Calculated properties

According to r2SCAN+rVV10, Tl2(OH)Br (P21/m, No. 11) has an E(VB) − E(VB−1) of 0.27 eV. According to r2SCAN, TlV2SbO8 (Pnma, No. 62) has an E(VB) − E(VB−1) of 0.00 eV. At the r2SCAN+rVV10 level, Rb5GaCl6 (C2/m, No. 12) shows an E(VB) − E(VB−1) of 1.10 eV. According to r2SCAN, Nb2Pd3Se8 (Pbam, No. 55) has an E(VB) − E(VB−1) of 0.00 eV. According to r2SCAN, alpha-LiAlH4 has an E(VB) − E(VB−1) of 0.36 eV. According to r2SCAN+rVV10, BI3 (P63/m, No. 176) has an E(VB) − E(VB−1) of 0.00 eV. At the r2SCAN level, LaTmS3 (P21/m, No. 11) shows an E(VB) − E(VB−1) of 0.05 eV. According to r2SCAN+rVV10, Ba2HfSe3S (Immm, No. 71) has an E(VB) − E(VB−1) of 0.01 eV. According to r2SCAN+rVV10, AgCd2InS4 (Cm, No. 8) has an E(VB) − E(VB−1) of 0.15 eV. At the r2SCAN+rVV10 level, Y7CoI12 (R-3) shows an E(VB) − E(VB−1) of 0.00 eV. According to r2SCAN, BaAlH5 (Pna21, No. 33) has an E(VB) − E(VB−1) of 0.00 eV. According to r2SCAN, CsVN2 (Fd-3m, No. 227) has an E(VB) − E(VB−1) of 0.00 eV. According to r2SCAN, Sr2WO5 (Pnma, No. 62) has an E(VB) − E(VB−1) of 0.00 eV. At the r2SCAN level, In4SnS8 (R3m, No. 160) shows an E(VB) − E(VB−1) of 0.01 eV. According to r2SCAN, NaAgZrSe3 (P21/m) has an E(VB) − E(VB−1) of 0.38 eV. According to r2SCAN, KZn4As3 (R-3m, No. 166) has an E(VB) − E(VB−1) of 0.00 eV.